DFT-r2SCAN predicts that trigonal Ir2Cu (space group P-3m1) has a bulk modulus K of 291 GPa.

DFT-r2SCAN predicts that SmCrB4 (space group Pbam) has a bulk modulus K of 198 GPa.

DFT-r2SCAN predicts that orthorhombic Y2FeNiAl4 (space group Amm2) has a bulk modulus K of 90 GPa.

DFT-r2SCAN predicts that tetragonal Ti2Fe2Ir2InGa (space group P-4m2) has a bulk modulus K of 178 GPa.

DFT-r2SCAN gives monoclinic Sr3In3Al (space group C2/m) a bulk modulus K of 34 GPa.

DFT-r2SCAN gives orthorhombic RbY(TeO3)2 (space group Pnma) a bulk modulus K of 27 GPa.

r2SCAN+rVV10 gives orthorhombic RbFe2Se3 (space group Cmcm) a bulk modulus K of 23 GPa.

r2SCAN+rVV10 predicts that C12H22Br2 (space group C2/c) has a bulk modulus K of 12 GPa.